When Ti2AuZn (#123) is calculated with DFT-r2SCAN, the field gradient Vzz (Au) is -24.9 ×10²¹ V/m² and the field gradient's asymmetry (Au) is 0.00.
We ran DFT-r2SCAN on Fe2Pt6B (#225) and found that its field gradient Vzz (Pt) is -8.40 ×10²¹ V/m² and its field gradient's asymmetry (Pt) is 0.14.
We ran DFT-r2SCAN on Hg2(CN2)Cl2 (P21/c) and found that its field gradient Vzz (C) is -4.22 ×10²¹ V/m² and its field gradient's asymmetry (C) is 0.20.
We ran r2SCAN+rVV10 on Hg2ZrS2 (#164) and found that its field gradient Vzz (Hg) is -1.74 ×10²¹ V/m², its field gradient's asymmetry (Hg) is 0.00, its quadrupole coupling size (Hg) is 16.3 MHz and its highest NQR line (Hg) is 8.14 MHz.
When TaPt9In2 (P4/mmm) is calculated with DFT-r2SCAN, the field gradient Vzz (Ta) is -1.62 ×10²¹ V/m², the quadrupole coupling size (Ta) is 124 MHz and the highest NQR line (Ta) is 26.6 MHz.
We ran r2SCAN+U+rVV10 on Fe2IrCl8 (Cm) and found that its field gradient Vzz (Ir) is 3.36 ×10²¹ V/m², its field gradient's asymmetry (Ir) is 0.30, its quadrupole coupling size (Ir) is 66.3 MHz and its highest NQR line (Ir) is 33.7 MHz.
We ran DFT-r2SCAN on Ca2RhPt3Sn4 (#115) and found that its field gradient Vzz (Rh) is -1.27 ×10²¹ V/m² and its field gradient's asymmetry (Rh) is 0.00.
We ran DFT-r2SCAN on Sr2OsO5 (Pnma) and found that its field gradient Vzz (Os) is 16.0 ×10²¹ V/m², its field gradient's asymmetry (Os) is 0.85, its quadrupole coupling size (Os) is 332 MHz and its highest NQR line (Os) is 185 MHz.
We ran DFT-r2SCAN on Rh5Ir (#38) and found that its field gradient Vzz (Ir) is -3.39 ×10²¹ V/m², its field gradient's asymmetry (Ir) is 0.68, its quadrupole coupling size (Ir) is 66.8 MHz and its highest NQR line (Ir) is 35.9 MHz.
When LiIrB (#70) is calculated with DFT-r2SCAN, the field gradient Vzz (Ir) is 28.1 ×10²¹ V/m² and the field gradient's asymmetry (Ir) is 0.07.
When La2PtCu3Ge4 (#115) is calculated with DFT-r2SCAN, the field gradient Vzz (Pt) is -5.98 ×10²¹ V/m² and the field gradient's asymmetry (Pt) is 0.00.
When Au2PdGa (#123) is calculated with DFT-r2SCAN, the field gradient Vzz (Au) is -15.3 ×10²¹ V/m², the field gradient's asymmetry (Au) is 0.05, the quadrupole coupling size (Au) is 202 MHz and the highest NQR line (Au) is 101 MHz.